r2SCAN+rVV10 gives W₄HfTe₈ (#216) a D_calc of 9.43 g/cc, a decomposition energy (negative if stable) of 277 meV/atom and an energy of cohesion of 4.67 eV atom⁻¹.